Simulation summary

mBEEF gives IrCa2 (space group Fm-3m) a density of states within about 0.2 eV of the Fermi level of 0.821 states/eV per atom and a mean Fermi velocity of 3.806 10⁵ m/s.
HSE06+D3(BJ) predicts that HfSeTe (space group P3m1) has a density of states within about 0.2 eV of the Fermi level of 0.068 states/eV per atom.